DFT results

Ba2AgSbO6 in I4/m / revTPSS / CBM effective mass: 2.29 m_e
CaAu2SiSe4 in I222 / HSE / CBM effective mass: 0.28 m_e
Ca3As2 in P63/mmc / TASK / CBM effective mass: 1.03 m_e
GeH2Cl2 in C2/m / r2SCAN+rVV10 / CBM effective mass: 0.53 m_e
Sr2CuGaO3S in P4/nmm, +1.8% shear strain between [001] and [110] / r²SCAN / CBM effective mass: 0.30 m_e
HfGeO4 in P21/c / r²SCAN / CBM effective mass: 0.45 m_e
Hf2GeSiO8 in I-4, +1% biaxial strain in the (001) plane / GGA-PBEsol / CBM effective mass: 1.23 m_e
C10H9N3 in P-1, at 0.5 GPa / r2SCAN+D3(BJ) (remark: doubtful) / CBM effective mass: 8.43 m_e
C24H56BiI9N4 in P-1 / GGA-PBEsol (remark: doubtful: the cell isn't fully relaxed) / CBM effective mass: 4.29 m_e
CsHgScF6 in P312, on the lattice of CsHgGaF6 / OFR2 / CBM effective mass: 0.84 m_e
C2As2F12N2Te4 in P21/c / rev-vdW-DF2 (remark: doubtful) / CBM effective mass: 2.47 m_e
beta-Zn2V2O7 in C2/m / optB88-vdW (remark: doubtful: the cells may differ in a second way, such as a distortion that only some of them made, so their differences needn't come from the stated change) / CBM effective mass: 1.31 m_e
C22H12N2O2S in P-1, at 3 GPa / r2SCAN+D3(BJ) (remark: doubtful) / CBM effective mass: 3.60 m_e
BaSr3O4 in Cmmm / HSE12 (remark: doubtful) / CBM effective mass: 0.51 m_e
Ba2PbMoO6 in C2/m / GGA-PBEsol (remark: doubtful) / CBM effective mass: 0.53 m_e
Pb4Cd2O4BrCl3 in P1, -1.5% biaxial strain in the (010) plane / DFT-LDA / CBM effective mass: 0.44 m_e
K4Au2PBi in Amm2, -1% uniaxial strain along [100] / r²SCAN / CBM effective mass: 0.37 m_e
Au2ZnSiSe4 in Pmn21, -1% uniaxial strain along [001] / r²SCAN / CBM effective mass: 0.43 m_e
Y3ScO6 in R3, +0.8% uniaxial strain along [0001] / HSE / CBM effective mass: 0.61 m_e
β-KrF2 in P42/mnm / MGGAC (remark: doubtful) / CBM effective mass: 1.61 m_e
MgCN2 in R-3m / GGA-PBEsol / CBM effective mass: 0.94 m_e
Y2TaNbN4O2 in Pm / GGA-PBEsol / CBM effective mass: 1.06 m_e
Rb2SeI6 in Fm-3m / SCAN / CBM effective mass: 0.23 m_e
C8H12O4 in P-1, at 6 GPa / r2SCAN+D3(BJ) / CBM effective mass: 2.88 m_e
chalcopyrite AgGaS2 in I-42d, +1.6% biaxial strain in the (110) plane / r²SCAN / CBM effective mass: 0.17 m_e
HfPtS3Te in P3m1 / MN15-L / CBM effective mass: 0.67 m_e
InScGe2O7 in C2, on the lattice of YScGe2O7 / revTPSS / CBM effective mass: 0.35 m_e
Ta4Os2NiPdSn4 in I-4, +1.5% biaxial strain in the (001) plane / r2SCAN+rVV10 / CBM effective mass: 0.74 m_e
CsNaZnS2 in C2/c, -3% uniaxial strain along [100] / r²SCAN / CBM effective mass: 0.28 m_e
C10H5ClF2P2OS in P-1 / r2SCAN+D3(BJ) / CBM effective mass: 4.13 m_e
CaSbAsO6 in P312 / r²SCAN / CBM effective mass: 0.43 m_e
BaSrCl4 in P4/mmm, +2.4% biaxial strain in the (110) plane / HSE / CBM effective mass: 0.46 m_e